DFT results

[r2SCAN+U] Na2MnNb2O5 (R3m): magnetisation with non-collinear order allowed = 0.00 T, m_net per magnetic atom (spins free to rotate) = 0.00 μB
[r2SCAN+U] Fe2WO6 (Cmc2_1): magnetisation with non-collinear order allowed = 0.00 T, m_net per magnetic atom (spins free to rotate) = 0.00 μB
[r2SCAN+rVV10] CuFe2SnC2O4F12 (C2/c): magnetisation with non-collinear order allowed = 0.14 T, stabilization energy of the lowest collinear or noncollinear state relative to the ferromagnet = 84 meV per magnetic atom
[r2SCAN] MgFe2Ni3Sb3 (Imm2): magnetisation with non-collinear order allowed = 0.50 T, stabilization energy of the lowest collinear or noncollinear state relative to the ferromagnet = 4 meV per magnetic atom
[r2SCAN+rVV10] Zn10Fe3P11S36 (P1): magnetisation with non-collinear order allowed = 0.02 T, stabilization energy of the lowest collinear or noncollinear state relative to the ferromagnet = 193 meV per magnetic atom
[r2SCAN+U] spinel Ni2GeO4: magnetisation with non-collinear order allowed = 0.00 T, stabilization energy of the lowest collinear or noncollinear state relative to the ferromagnet = 4 meV per magnetic atom
[r2SCAN+U] Cu3FeSc3RhO9 (P3m1): magnetisation with non-collinear order allowed = 0.00 T, m_net per magnetic atom (spins free to rotate) = 0.00 μB
[r2SCAN+U+rVV10] Fe3(PO4)(OH)6·3H2O (C2/m): magnetisation with non-collinear order allowed = 0.00 T, m_net per magnetic atom (spins free to rotate) = 0.00 μB